Simulation summary

crystal  system  functional  remark  nearest Ti neighbor distance of the As solute [Å]  nearest Mo neighbor distance of the As solute [Å]  nearest Si neighbor distance of the As solute [Å]  Bader partial charge of the As impurity atom [e]  volume of the Voronoi polyhedron around the As solute [Å³]
As-for-Si substitution at the CSL interface of tetragonal MoSi2(110) and TiN(111) (Ti-terminated)  most favorable segregation site, 1 solute per 0.71 nm², supercell with 4:9 surface cells, rotation angle 0.1°, in-plane strains in TiN of 0.9% and 0.6%  r2SCAN meta-GGA  an idealized interface, with no sites tried inside the TiN  2.44  2.51  2.57  -0.76  13.7